DFT results

Within SevenNet-0 (machine-learned potential), La-site Zr (Zr_La) in La₃Pd₂CuAl₃ in P31m (1/9 substitution) is found to have a ΔE_sub of 0.36 eV.